Calculated properties

Q: What does r2SCAN+D3(BJ) give for a tin substitutional on platinum (Sn_Pt) in sudovikovite (PtSe2) (1-in-9 replacement)?
A: The substitution energy E_sub is 0.0 eV.